{"formula": "freestanding (100)-oriented tetragonal Hf0.5Zr0.5O2 (P42/nmc) thin film with a thickness of 8 cation layers", "case": "cations ordered in alternating Hf and Zr planes, 4 H2O added to each face of the 37 Å² surface cell, Miller indices for a 3.6 × 3.6 × 5.2 Å cell", "xc": "r²SCAN on r²SCAN+rVV10 geometries", "remark": "not checked against measurements; it may have no barrier to the lower form; only metastable", "energy with respect to the bulk monoclinic (P21/c) phase and isolated H2O at 0 K [meV per cation]": -37.8}
{"formula": "freestanding (001)-oriented tetragonal HfO2 (P42/nmc) thin film with a thickness of 2 cation layers", "case": "reference cell for hkl: 3.6 × 3.6 × 5.2 Å, adsorbate loading per face: 2 H2O per 25 Å²", "xc": "HSE06 on r²SCAN+rVV10 geometries", "remark": "not checked against measurements; it may have no barrier to the lower form; only metastable", "energy with respect to the bulk monoclinic (P21/c) phase and isolated H2O at 0 K [meV per cation]": 268.3}